DFT results

Compound	Symmetry	System	Theory	Remark	Formation energy per atom [eV/atom]	expt.
Ga4S3Te3	Cm	sheet, 1 layer	r2SCAN+D3(BJ)+SOC	doubtful: it includes the strain energy of another functional's geometry	-0.41	-
Mg2Mo3O8	P63mc	-	BEEF-vdW	doubtful: this method may have relaxed the cell to another structure than the given one	-2.22	-
Sr3Ga2O6	I4/mmm	-	HSE	-	-2.50	-
FeCoNi3	I4mm	-	GGA-PBEsol	-	-0.01	-
cubic TiS2	Fd-3m	-	SG4	-	-1.28	TiS2 (hexagonal, P-3m1): formation enthalpy = -407.1 kJ/mol (298 K)
tetragonal Ti4IrAu	P4/mmm	-	PET-MAD-S 1.6 (machine-learned potential)	-	-0.57	-
ZrTiCoGe	Pmc21	-	GGA-PBEsol	-	-0.58	-
V2Mo	I4/mmm	-	LDA	doubtful: it includes the strain energy of another functional's geometry	-0.09	-
orthorhombic Cs2CaClI3	Immm	-	r2SCAN+D3(BJ)	doubtful: it includes the strain energy of another functional's geometry	-2.20	-
Mg3Y2Lu2Co2	P2/m	-	optB88-vdW	doubtful: it includes the strain energy of another functional's geometry	-0.18	-
orthorhombic Sc6AlGaO2	Fmmm	-	BEEF-vdW	-	-1.41	-
monoclinic InBiS2	P2_1/m	-	rev-vdW-DF2	doubtful: it includes the strain energy of another functional's geometry	-0.51	-